First-principles data

ordered FeSe0.5Te0.5 (space group P-6m2), (11-20)-oriented surface, 6.0 Å slab by WC -> DOS within ~0.2 eV of EF 0.966 states/eV per atom, spin polarization P close to the Fermi level -5.67 %, largest on-site spin moment 2.641 Bohr magnetons
ordered Sn0.5Ge0.5S2 (space group P3m1) by PBE+D3(BJ) -> bulk modulus B0 38 GPa